First-principles data

Cd4TeSe3 [Cm]
functional: bond-order (force field)
alloy formation enthalpy from the P63mc parent compounds CdSe and CdTe: 8.545 meV per atom